Computed values

Task: estimate the transition-state theory on rev-vdW-DF2//r2SCAN+rVV10 result for the reaction O-H* + Hf(MeCp)2Me(OMe) → O-Hf(MeCp)2Me* + MeOH (Hf(MeCp)2Me(OMe) = methoxo(methyl)bis(methylcyclopentadienyl)hafnium) at a full inhibitor layer of bis(dimethylamino)dimethylsilane (bound by SiMe2(NMe2)2 + H* → SiC4H12N* + C2H7N; 2.1 per nm²), less one molecule per cell, on amorphous SiO2 with 4.1 OH/nm² (supercell area 1.45 nm², p_gas = 10 Pa) (remark: not checked against measurements; one patch of a glass that a learned potential made; the reference layer relaxed to a lower form; the slab has a lower form; with estimated vibrations).
Answer: Arrhenius Ea of the reaction from the adsorbed state at 250 °C 0.81 eV, log10 of the rate constant from the adsorbed state in s⁻¹ at 250 °C 3.3, log10 kr (reverse reaction, kr in s⁻¹) at 250 °C 12.0 and log10 of the reactive sticking probability at 250 °C -8.3